Simulation summary

crystal & space group & case & theory & surface energy [J/m2] \\
\hline
Ir & P63/mmc & (0001) surface, 6.6 Å film & PET-MAD-S 1.6 (machine-learned potential) & 2.61 \\
Ca$_3$FeN$_3$ & Cmcm, no. 63 & (0 0 1) surface, 9.9 Å thick layer & DFT (PBEsol) & 0.87 \\